Calculations on Au4Sb2O5 [Pnna] with HSE06 hybrid DFT yield a magnetic moment of 0.00 μB per atom.
Calculations on Ho4Zr3O12 [P-1, No. 2] with r2SCAN meta-GGA (remark: 4f moments left out) yield a magnetic moment of 0.00 μB per atom.